DFT results

When VWCN (I-4m2) is calculated with LAK (remark: doubtful: it includes the strain energy of another functional's geometry), the enthalpy of formation is -0.3 eV atom⁻¹.
We ran DFT-PBEsol on ordered Cd0.5Mg0.5S0.5Se0.5 (R3m) and found that its enthalpy of formation is -1.0 eV atom⁻¹.
We ran DFT-PBE on OsCaO3 (I4/mcm) and found that its enthalpy of formation is -1.7 eV atom⁻¹.
When TiSi3O8 (P3m1) is calculated with DFT-PBEsol, the enthalpy of formation is -2.9 eV atom⁻¹.
We ran MACE-MPA-0 (machine-learned potential) on Cr6CoCu (P-6m2) and found that its enthalpy of formation is 0.3 eV atom⁻¹.
When Zr8C3N5 (C2/m) (ordered C2/m structure with 54% unlike-atom pairs) is calculated with DFT-PBEsol, the enthalpy of formation is -1.6 eV atom⁻¹.
We ran DFT-PBEsol on Al3Co3WTi (R-3m) and found that its enthalpy of formation is -0.2 eV atom⁻¹.
We ran PET-OMat-S (machine-learned potential) on barium titanium trisulfide (P63/mmc) and found that its enthalpy of formation is -1.7 eV atom⁻¹.